With harmonic transition-state theory on r2SCAN+rVV10//rev-vdW-DF2, we obtain for CHOH(ad) → HCO(ad) + H(ad) on β-Mo2N(001) (Mo/N-terminated) (remark: the same calculation in rev-vdW-DF2 missed its lab check on barriers) a log10 of the backward rate constant in site⁻¹ s⁻¹ at 300 °C and unit coverages of -2.8.

With HSE06 + transition-state theory with a kT/h prefactor, we obtain for V_O defect in the interface region of a-Al2O3 on a-In3GaZn2O8 (5.1 Å into the amorphous Al2O3 from interface 2, total charge +2, reaction: H in the O vacancy + H on a nearby anion → the vacancy + H2) (remark: one path at one site in one model; the H2 is bound to the site; an end point may not be fully relaxed; not checked against measurements) a base-10 logarithm of the zero-point-corrected forward rate in s⁻¹ at 125 °C of 1.7 and a base-10 logarithm of the zero-point-corrected forward rate in s⁻¹ at 400 °C of 6.5.